Simulation summary

HgBeS2 (space group Pna21), Al-on-Be substitution, under the most favorable growth conditions for the defect by r2SCAN with HSE06 band edges => E_form (EF at midgap) -0.14 eV
Ga3Al2P3S3 (space group Pmm2), Al-on-Ga antisite defect, 2h site at (0.5, 0.17, 0.49), under the most favorable growth conditions for the defect by r2SCAN with HSE06 band edges (remark: Its formation energy is below zero at every Fermi level, so either the crystal takes up this defect in bulk, or a competing phase that would limit it isn't listed) => E_form (EF at midgap) -0.14 eV
GaPoBr (space group P21/c), Sn-on-Ga substitution, under the most favorable growth conditions for the defect by r2SCAN+rVV10 with HSE06 band edges => E_form (EF at midgap) 0.64 eV
K3AlAs2 (space group P-1), Al vacancy, Wyckoff 2i, x = 0.43, y = 0.28, z = 0.08, growth conditions giving the defect its lowest formation energy by r2SCAN+rVV10 with HSE06 band edges (remark: further charges may be stable) => E_form (EF at midgap) 1.17 eV
Sr2ZnP2 (space group Ibam), interstitial P, in the growth that favours it most by r2SCAN+rVV10 with HSE06 band edges => E_form (EF at midgap) 1.77 eV
Zn2SiO4-II, interstitial H atom, under the most favorable growth conditions for the defect by r2SCAN with HSE06 band edges => E_form (EF at midgap) 0.45 eV
CsK2Sb (space group Fm-3m), O on Sb's site, in the growth that favours it most by r2SCAN+rVV10 with HSE06 band edges => E_form (EF at midgap) 1.72 eV
CdBeS2 (space group I-42d), Cd-on-S antisite defect, under the most favorable growth conditions for the defect by r2SCAN with HSE06 band edges => E_form (EF at midgap) 2.38 eV
Ag2Al2SeS3 (space group C2), Se-on-Al antisite defect, under the most favorable growth conditions for the defect by r2SCAN with HSE06 band edges => E_form (EF at midgap) 2.41 eV
Cu2O (space group Pn-3m), Ag on Cu's site, in the growth that favours it most by r2SCAN with HSE06 band edges => E_form (EF at midgap) 0.52 eV
Na3SiSe4 (space group P21/c), Se vacancy, site 4e at 0.48 0.15 0.22, in the growth that favours it most by r2SCAN+rVV10 with HSE06 band edges (remark: further charges may be stable; From another starting structure this defect rearranged the whole cell, so a lower form exists, its energies are upper limits, and its levels may be wrong) => E_form (EF at midgap) 0.99 eV
ordered Ga0.75Al0.25Sb (space group P-43m), Sb vacancy, under the most favorable growth conditions for the defect by r2SCAN+rVV10 with HSE06 band edges (remark: further charges may be stable) => E_form (EF at midgap) 2.86 eV